DFT results

Q: What does HSE06-D3(BJ)//r2SCAN+rVV10 with a CCSD(T) cluster correction give for the etch step (*O)2SiF2 + MeOH(g) → (*O)SiF2(OCH3) + *OH (MeOH breaking the Si-O back bond; once the site has reacted with 1 HF) on α-cristobalite SiO2(101) with 4.9 single silanols per nm² (1.63 nm² cell) (remark: r2SCAN+rVV10 missed its lab check on barriers; a higher saddle may lie on the way)?
A: The E(TS) − E(adsorbed reactants) is 1.45 eV, the saddle-point energy relative to the separated-reactant asymptote is 0.66 eV and the backward barrier is 0.68 eV.